Computed values

Formula, Space group, Functional, Remark, Result
WPt6Cu5, Cmmm, r2SCAN, -, average interband contribution to Im(ε) in the 800–2500 nm range 47
In2V3Cl8, C2/m, r2SCAN+U+rVV10, -, energy above the hull (EAH) 44 meV atom⁻¹; crystal density 3.21 g/cc
Rb2NaCrOF5, Fmm2, r2SCAN+U shifted to the HSE06 gap, -, long-wavelength limit of the optical refractive index n_∞ 1.57; ε_∞ 2.48; RI at 589 nm 1.60; birefringence Δn at long wavelengths 0.168; 589 nm birefringence 0.183; photon energy at which the direct absorption coefficient reaches 1 μm⁻¹ 2.66 eV
CuFe2O4 (copper ferrite), P4122, HSE06, -, calculated E_gap 2.95 eV
Ti5MoIr6, Immm, r2SCAN, -, average interband contribution to Im(ε) in the 800–2500 nm range 24
Ti6FeP2, P-62m, r2SCAN, "With all its spins parallel, the crystal lies 2.4 meV per spin above this order in r2SCAN, which is far more than in the model. So its spins don't follow the model, and none of these values can be relied on", Curie–Weiss θ 161 K
RbKHF, R3m, r2SCAN, -, V/N 22.3 Å³/atom
CsTi2Br7, P21/m, HSE06, -, calculated E_gap 2.70 eV
MgNi6In5, Immm, r2SCAN, -, density of states at the Fermi energy 0.45 per eV per atom
Bi2Nb3S6, P63/mcm, r2SCAN, -, density of states at the Fermi energy 0.34 per eV per atom
perovskite NdNiO3, Pnma, r2SCAN+U, -, Bader partial charge averaged over Nd sites 2.22 e; Bader partial charge averaged over Ni sites 1.44 e; Bader partial charge averaged over O sites -1.22 e
SrYNi2Si4, Amm2, r2SCAN, -, mean Bader basin volume V_Bader of Sr 16.5 Å^3; mean Bader basin volume V_Bader of Y 15.1 Å^3; mean Bader basin volume V_Bader of Ni 15.4 Å^3; mean Bader basin volume V_Bader of Si 18.7 Å^3